melt-quenched amorphous InGaZnO<sub>4</sub> (quench rate 3 K/ps), O atom (bonded to 2 In, 1 Ga and 1 Zn; 3.90 Å from the defect) at an O vacancy (charge 0; the missing O was bonded to 2 Ga and 1 Zn; nearest metals Ga at 1.4 Å, Zn at 1.4 Å, Ga at 2.1 Å, Zn at 3.5 Å and Zn at 3.6 Å) by r²SCAN (remark: not checked against measurements; a learned potential made the glass; with the core hole its sign may differ) -> O 1s XPS binding energy shift (initial-state approximation) referenced to the mean of all O sites in the defect-free film 0.17 eV, initial-state ΔBE(O 1s) vs. the same atom without the defect 0.02 eV